Simulation summary

1. an O dangling bond (backed by two Hf) near the interface of amorphous HfO2 on monolayer WSe2, 1.4 Å into the amorphous HfO2 from interface 2: TASK (remark: one site in one model; shallow levels aren't counted) charge state stable throughout the bandgap of single-layer WSe2 -1 e